Formula; System; Theory; Remark; Result
one H adatom on the clean monoclinic ZrO2(-111) surface; -; r2SCAN+rVV10; "this method missed its lab check on barriers; it may desorb before it hops; may depend on the cell and k-mesh"; hopping diffusion barrier in the easiest direction 1.764 eV
thermal ALD of Pt on Pt(111) from Pt(CH2CHCH2)2, then CH3CH2I, then H2; doses: 10 Pa for 2 s then 100 Pa for 10 s then 100 Pa for 10 s, with 5 s purges; a mean-field microkinetic model on rev-vdW-DF2 (worse than guessing on published processes); "this model missed its lab check; the precursor already loosens a ligand as it lands; the model has no sink for the precursor's carbon, so any that stays limits growth; the precursor may go on decomposing, so the real window may end far lower; the film may be impure; by-products leave only because the model's crowding weakens their binding; near this end, growth that counts as self-limited may still rise with the dose"; lowest temperature of the ALD window (scanned from 50 to 400 °C) 275 °C
an O vacancy holding one H in amorphous In-W oxide (In:W = 5:1); -; DD-PBE0; "a learned potential made the glass; not checked against measurements; only 6 of 12 sites gave a value"; standard deviation over sites of the reaction energy per H of filling the vacancy from H2 gas (charge +2 when empty and +1 when filled, Fermi level at the conduction band minimum) 0.31 eV
atomic N adsorbed on InP(100)-(2×2), ending in P dimers with one H each; coverage of 0.72 nm⁻²; r2SCAN+rVV10; at best metastable, as a reacted form is lower in r2SCAN+rVV10; "net Bader charge on the adsorbate -1.75 e; vacuum level shift on adsorption 0.03 eV; magnitude of the adsorbate's Hirshfeld spin moment 0.21 μB"